ZrO₂:(Al,Ta) in the polar Pca2₁ phase, on 6.25% and 6.25% of cation sites respectively, (001)-oriented film at 0% epitaxial strain, biaxial, one Zr₂₈Al₂Ta₂O₆₄ special quasirandom structure, uniform switching through the t-phase by r2SCAN+rVV10 => transition-state volume per cation 33.55 Å^3, calculated Eg (at the transition state) 4.32 eV
*CH₂CCHC → *CHCCHC + *H over Ir(100) by harmonic transition-state theory on optB88-vdW//rev-vdW-DF2 (remark: the same calculation in rev-vdW-DF2 missed its lab check on barriers) => log10 of the rate constant of the forward reaction in s⁻¹ at 200 °C 12.0, log10 of the rate constant of the forward reaction in s⁻¹ at 300 °C 12.2, log10 of the rate constant of the forward reaction in s⁻¹ at 400 °C 12.3, log10 of the reverse reaction rate per site in s⁻¹ at unit coverages and 300 °C 6.7
the reaction CH3N(CH)CH3* → CH3N(CH)CH2* + H* on Al/Ru-terminated RuAl(110) by r2SCAN+rVV10//rev-vdW-DF2 (remark: not checked against measurements; the slab's lower magnetic state isn't used) => ΔEr (each adsorbed species calculated separately) -0.11 eV
clean (111)-oriented Cu₂O surface, O atom (bonded to H and C, and to Cu of the surface; donating an H bond to O) of intact adsorbed MeOH, at a coverage of 0.81/nm² by PBEsol ΔSCF on r2SCAN+rVV10 geometries (remark: not checked against measurements; another termination may be more stable; the surface is metastable, as it has a lower form; includes a rearrangement of the slab) => ΔBE(O 1s) vs. O bonded to H and C in MeOH(g) -0.21 eV
pristine Al(111), N atom (bonded to 2 C and Zr) of intact adsorbed ZrCp(NMe2)3, at a coverage of 0.91/nm² by r2SCAN ΔSCF on r2SCAN+rVV10 geometries (remark: its lab check passed, but had no case like this; partly dissociated, with a bond stretched by over 18%; the hole is probably overscreened in this small cell; a charge-transfer final state, so the main line may lie higher) => N 1s BE (vs. EF, one-point calibration to experiment) 398.31 eV
V_O near the a-La₂O₃/a-SiO₂ interface, 1.2 Å into the amorphous SiO2 from interface 1, total charge 0, reaction: Si-Si + a free H atom → Si• + H-Si, or a bridge of H by r2SCAN+rVV10 (remark: one path at one site in one model; may include a change elsewhere in the stack; not checked against measurements) => relative energy of the transition state, referenced to the neutral site plus a free H atom -0.17 eV, energy of the final state relative to the neutral site alone and an isolated H atom -1.42 eV
gaseous AlH2(tBu), name: (tert-butyl)dihydridoaluminium by binary-encounter-Bethe (BEB) theory on G0W0 levels//ωB97X-D3(BJ) (remark: not checked against measurements) => σ_ion (total, electron impact, 10 eV) 0.116 Å², σ_ion (total, electron impact, 12 eV) 0.617 Å², σ_ion (total, electron impact, 15 eV) 2.44 Å², σ_ion (total, electron impact, 20 eV) 6.42 Å², σ_ion (total, electron impact, 30 eV) 11.7 Å², σ_ion (total, electron impact, 50 eV) 15.6 Å²
hexagonal lanthanum sesquioxide, nitrogen-nitrogen pair (NO–NO), charge +2, spin 1, on the O site with 6 La at a mean 2.73 Å and the O site with 4 La at a mean 2.39 Å, about Cs symmetry, nucleus: La with 6 O at 2.31 to 2.75 Å and 1 N at 2.70 Å, 2.7 Å from the atom with the most spin by DFT-HSE06 => Voronoi spin population of the atom 0.029 electrons, local s-channel spin population (PAW-sphere projection) 0.002 electrons, integrated p spin density inside the atomic PAW sphere 0.006 electrons, Nd↑ − Nd↓ in the atom's PAW sphere 0.009 electrons, f-orbital spin population in the atom's PAW sphere 0.005 electrons
the aqueous cleavage of the Sn-O bond of SnF3-OSn(OH)3 (a cluster model of SnO2) by HF2⁻, 3 further explicit waters, etchant at 1 mol/L, a path on which the metal first binds the new group by ωB97M-V/SMD//B3LYP-D4 (remark: this method missed its lab check; includes the metal's uptake of water; the metal may hold too few waters; forms with a further bridge, which can be much lower, were left out) => E_elec(RC) rel. to isolated reactants -249.5 kJ/mol, electronic energy of the first saddle point (Sn–F bond making with H transfer) relative to the separated-reactant asymptote -196.5 kJ/mol, electronic energy of the 1st intermediate (target bond intact, non-water ligand added to the metal) minus the sum of the electronic energies of the isolated reactants -290.5 kJ/mol, electronic energy of the second transition state relative to the separated reactants (Sn-F forms, Sn-O breaks and H transfer) -229.2 kJ/mol, electronic energy change from separated reactants to the second intermediate, in which the metal has gained a ligand other than water and the bond is still intact -318.1 kJ/mol, electronic energy ΔE of the third TS (rupture of the Sn–O bond) measured from the isolated reactants -233.8 kJ/mol
initially bare tetragonal SrTiO3(001), TiO2-ended, after replacing 5.0 O per nm² by 2 F each, reaction O(surface) + 2 HF(g) → 2 F(surface) + H2O(g), 1.21 nm² cell by r2SCAN+rVV10 (remark: not checked against measurements; a rebuilt layer, which a real surface needn't reach; the slab may be too thin) => mean energy of reaction for building up this coverage from zero -2.44 eV, average reaction energy from 2.5 per nm² to this coverage -2.33 eV
aqueous-phase hydrolysis of the Si-Ge linkage by H₃O⁺ in the SiH₃-GeH₃ cluster representing SiGe, direct reaction in 1 M etchant without forming an adduct, 3 extra explicit solvent waters by ωB97M-V/C-PCM//B3LYP-D4 (remark: this method missed its lab check; the change with temperature is unreliable; probably too high, as the hydronium must stay beside the bond; ωB97M-V's barriers for Ge and SiGe are far above those from measured etch rates) => per-bond log10 TST rate (rate in s⁻¹) for 1 M etchant at T = 80 °C -14.2, per-bond log10 TST rate (rate in s⁻¹) for 1 M etchant at T = 160 °C -10.9
B on Si's site with added H near the interface of nitrided SiO2 on 4H-SiC(11-20), 1.9 Å into the 4H-SiC from interface 1 by TASK (remark: one site in one model; one charge is only metastable; its depth differs with its charge; the same calculation in HSE06 missed its lab check) => ε(0/-2) − E_VBM, 4H-SiC 3.41 eV, ε(-1/-2) − E_VBM, 4H-SiC 3.47 eV
dissociative electron attachment to gas-phase WFCl₄ yielding WFCl₃⁻ + Cl by CCSD(T)//ωB97X-D3(BJ) (remark: not checked against measurements) => 0 K thermochemical limit for the reaction 0.68 eV
the gas-phase abstraction SiH(CH3)3 + Br → Si(CH3)3 + HBr by ωB97X-D3(BJ) => change in entropy from reactants to products at 298 K and 1 bar 29.4 J/(mol K), zero-point vibrational energy contribution to the heat of reaction -8.2 kJ/mol
Mo₂C (molybdenum hemicarbide) (Pbcn), titanium in an interstitial position (Tiᵢ) by DFT-r2SCAN => net Bader charge of titanium 1.14 e, Ti magnetic moment 0 Bohr magnetons, defect relaxation volume 14.1 Å^3, shortest titanium-carbon distance 2.26 Å, shortest titanium-molybdenum distance 2.33 Å
gaseous MoO2H2, name: dihydridodioxomolybdenum by binary-encounter-Bethe (BEB) theory on G0W0 levels//ωB97X-D3(BJ) (remark: not checked against measurements) => σ_max (total electron-impact ionization) 8.23 Å², electron energy at the peak of the ionisation cross section 88 eV
polar orthorhombic (Pca21) ZrO2 with Sn on 6.25% of the cation sites, (001) film at 0% biaxial strain, one quasi-random Zr30Sn2O64 cell, uniform polarization reversal with oxygen crossing the cation planes, through Pbcm by r2SCAN+rVV10 => average displacement of the anions with respect to the cations 0.714 Å, path-averaged effective charge of an anion -2.03 e
Ni impurity at the Σ27 (115)/[11̄0] symmetric tilt grain boundary in fcc Cu, occupying Cu lattice sites, 3.01 solutes per nm² by r2SCAN + Landauer transport (remark: this method missed its lab check on pure metals' clean boundaries; may depend on the cell's size; the solute hardly binds there; the solute's site lies off the boundary plane; may not be converged; the boundary changed form in its last relaxation) => segregation-induced change in GB specific resistance 0.029 fΩ m², Sharvin-corrected specific resistance 0.151 fΩ m², 1 − T̄ (T̄ = mean electron transmission probability) 14.6 %, Landauer–Büttiker conductance per unit area 0.9655 ×10¹⁵ S/m²
a-Ta₂O₅ with OH coverage of 4.7 nm⁻², C atom (in C6H17HfN2O; bonded to 3 H and C; one of 2 alike) of the adsorbed product of the step O-Hf(NEtMe)3* + H2O → O-Hf(NEtMe)2(OH)* + HNEtMe (earlier: Hf(NEtMe)4 binds at O-H and loses NEtMe as HNEtMe), at a coverage of 0.79/nm² by HSE06 ΔSCF on r2SCAN+rVV10 geometries (remark: not checked against measurements; one small patch, and a learned potential made the glass; the surface is metastable, as it has a lower form; the product may have lower forms) => C 1s XPS chemical shift with respect to C bonded to 3 H and one C in gaseous tetrakis(ethylmethylamido)hafnium -0.75 eV
amorphous oxide with a metal composition of In:Ga:Zn = 3:2:1, H atom (neighbours Ga at 1.53 Å (which has 3 O), In at 2.32 Å (6 O); nearest O at 2.26 and 2.78 Å) at interstitial H (charge -1; as H on metal; nearest metals Ga at 1.5 Å, In at 2.3 Å, Ga at 3.4 Å, Ga at 3.7 Å and Zn at 3.8 Å) by HSE06 on r2SCAN geometries (remark: such values missed their lab check, which had only other elements; a learned potential made the glass; usually not the lowest form at this charge; includes a lasting rearrangement of the glass) => ²H quadrupole coupling constant C_Q 0.087 MHz, EFG asymmetry parameter η 0.12
Pt(CH3)3Cp adsorbed on Si-terminated PtSi(011) (axes b < a < c) precovered with 3.8 CH3 per nm², periodic surface cell of 1.58 square nanometres by r2SCAN+rVV10//rev-vdW-DF2 (remark: the same calculation in rev-vdW-DF2 missed its lab check on clean surfaces) => formation energy (against Pt(CH3)3Cp(g)) -1.93 eV
aqueous cleavage of the In-O bond of In(OH)2(H2O)-OZn(OH)(H2O)2 (a cluster model of an oxide of In, Ga, Zn or Sn, such as IGZO or ITO) by HF with H3O⁺, 3 additional explicit water molecules, 1 M pre-associated etchant, alternative to the lowest pathway found, incoming group binds to the metal first by PBE0-D3(BJ)/SMD//B3LYP-D4 (remark: this method missed its lab check; the metal has fewer neighbors than in many solids, so may react far more easily than its film; the metal may hold too few waters; ωB97M-V's barriers on metals are below measured ones; forms with a further bridge, which can be much lower, were left out) => Gibbs free energy barrier at 25 °C (largest rise from the reactants or any preceding minimum) 34.5 kJ/mol
bare Ru(0001) surface, band of the scissor of CH2 bonded to three Ru (one mode per cell) at the reacting site after the step Me* → CH2* + H* (earlier: Me is adsorbed alone), slab model with a cell area of 1.0 nm² by rev-vdW-DF2 (remark: such values missed their lab check in r2SCAN+rVV10; the product may have lower forms) => ν̃_harm 1516 1/cm
gaseous SiF2(NCO), name: difluoro(isocyanato)silicon by binary-encounter-Bethe (BEB) theory on G0W0 levels//ωB97X-D3(BJ) (remark: not checked against measurements) => Maxwellian electron-impact ionization rate coefficient at Te = 2 eV 9.1e-17 m³/s, Maxwellian electron-impact ionization rate coefficient at Te = 3 eV 8.9e-16 m³/s, Maxwellian electron-impact ionization rate coefficient at Te = 5 eV 7.2e-15 m³/s, Maxwellian electron-impact ionization rate coefficient at Te = 10 eV 4.6e-14 m³/s